DFT results

isolated slab with 5 metal-atom layers built from bulk ferroelectric Pca21 ZrO2 in the (111) orientation, polar axis c, 1×2 cell, with 1 × (OH⁻ added on the positive face and H⁺ added on the negative face) per 92 Å² cell by r2SCAN+rVV10 (remark: not checked against measurements) => energy of the crystal that it was cut from relative to the bulk monoclinic (P21/c) phase 34.8 meV per cation
isolated slab with 8 metal-atom layers built from bulk ferroelectric Pca21 Hf0.5Zr0.5O2 in the (011) orientation, polar axis c, Hf and Zr in alternate planes, 1×2 cell, with 3 × (OH⁻ added on the positive face and H⁺ added on the negative face) per 75 Å² cell by r2SCAN+rVV10 (remark: not checked against measurements) => energy of the crystal that it was cut from relative to the bulk monoclinic (P21/c) phase 38.7 meV per cation
a free-standing (110) film of 8 cation layers cut from polar orthorhombic (Pca21) HfO2, polar axis c, with 3 × (O replaced by 2 F) on each face per 36 Å² cell by LDA on r2SCAN+rVV10 geometries (remark: not checked against measurements) => energy of the crystal that it was cut from relative to the bulk monoclinic (P21/c) phase 48.6 meV per cation